Simulation summary

ωB97M-V//ωB97X-D3(BJ) run on protonolysis channel of the gas-phase Ga(CH3)3 + (CH3)3CNH2 reaction leading to Ga((CH3)3CNH)(CH3)2 + CH4 (remark: this method missed its lab check on activation energies) finished: activation enthalpy ΔH‡ at 298 K for the singlet pathway from isolated reactants = 61.0 kJ/mol
ωB97M-V//ωB97X-D3(BJ) run on Nb(CH3)3Cl2 + N2H4 → Nb(NH2NH)(CH3)2Cl2 + CH4 (gas-phase protonolysis) (remark: this method missed its lab check on activation energies) finished: activation enthalpy ΔH‡ at 298 K for the singlet pathway from isolated reactants = 11.1 kJ/mol
ωB97M-V//ωB97X-D3(BJ) run on the gas-phase protolysis Ga(CH3)2I + HI → Ga(CH3)I2 + CH4 (remark: this method missed its lab check on activation energies) finished: activation enthalpy ΔH‡ at 298 K for the singlet pathway from isolated reactants = 42.9 kJ/mol
PBE0-D3(BJ)//ωB97X-D3(BJ) (ωB97X-V for some structures) run on gas-phase reaction MoO2Br2 + Si(NH2)4 → MoO2(NH2)Br + SiBr(NH2)3, second reactant: a molecular model of an amino group; surface modeled: silicon nitride (remark: not checked against measurements; the saddle lies below the separated products; another of the model's groups binds in the highest saddle, which may lie too low; a lower saddle may exist) finished: activation enthalpy ΔH‡ at 298 K for the singlet pathway from isolated reactants = -11.6 kJ/mol
ωB97M-V//ωB97X-D3(BJ) run on gas-phase abstraction Rh(EtCp)(chd) + H → Rh(cyclo[CH2CHCHCHCHCH])(EtCp) + H2, chd: 1,3-cyclohexadiene (remark: this method missed its lab check on activation energies) finished: activation enthalpy ΔH‡ at 298 K for the doublet pathway from isolated reactants = 11.1 kJ/mol
PW6B95-D3(BJ)//ωB97X-D3(BJ) run on the gas-phase protolysis Ru(Me-amd)2(CO)2 + CH3CH(CH3)OH → Ru(CH3CH(CH3)O)(Me-amd)(CO)2 + HMe-amd, HMe-amd: N,N'-dimethylacetamidine, Me-amd: N,N'-dimethylacetamidinate (remark: the same calculation in ωB97M-V missed its lab check on activation energies; the saddle lies below the separated products) finished: activation enthalpy ΔH‡ at 298 K for the singlet pathway from isolated reactants = 30.5 kJ/mol
PW6B95-D3(BJ)//ωB97X-D3(BJ) run on gas-phase abstraction Ti(CH3CH(CH3)O)4 + H → Ti(CH3CH(CH3)O)3(CH3C(CH3)O) + H2 (remark: the same calculation in ωB97M-V missed its lab check on activation energies) finished: activation enthalpy ΔH‡ at 298 K for the doublet pathway from isolated reactants = -1.4 kJ/mol
PBE0-D3(BJ)//ωB97X-D3(BJ) run on gas-phase protolysis Pt(MeCp)(CH3)3 + (CH3)2NNH2 → Pt(CH3N(CH3)NH)(MeCp)(CH3)2 + CH4 (remark: the same calculation in ωB97M-V missed its lab check on activation energies) finished: activation enthalpy ΔH‡ at 298 K for the singlet pathway from isolated reactants = 177.0 kJ/mol